{"compound": "amorphous hydrogenated carbon (a-C:H) containing 36 at.% hydrogen (C96H54 model)", "system": "one triplet O2 molecule, at one cell's bottleneck, in a ring of 26 C atoms, centred 1.43 Å from the nearest atom of the undisturbed glass, closest contact O to H 1.70 Å", "method": "r2SCAN+rVV10", "remark": "not checked against measurements; the glass is a bond-switching model; the search can miss sites where the gas takes an electron or reacts; another electronic state may be lower", "diffusion barrier (highest point on the lowest-barrier path through the glass, relative to the lowest-energy site) [eV]": 1.96}
{"compound": "amorphous hydrogenated silicon nitride (SiN:H) with 20 atomic percent hydrogen (simulation cell Si44N62H26)", "system": "one NH3 molecule", "method": "r2SCAN on r2SCAN+rVV10 geometries", "remark": "not checked against measurements; the glass is a bond-switching model; for the intact gas, which may also react with the glass; in some cells a lower path may be missing, or counted from a lower form of the glass", "median diffusion barrier over 5 cells (highest point on the lowest-barrier path through the glass, relative to the lowest-energy site) [eV]": 2.58}